DFT results

* Cu₂O in Pn-3m, no. 224, titanium in an interstitial position, under the most favourable growth conditions for the dopant, Δμ_Ti = -6.86 eV relative to the elemental phase: r2SCAN with HSE06 band edges (remark: a lower state may be missing; not checked against measurements) formation energy with Fermi level at valence band top (charge +2) 5.30 eV, formation energy with Fermi level in mid gap 7.33 eV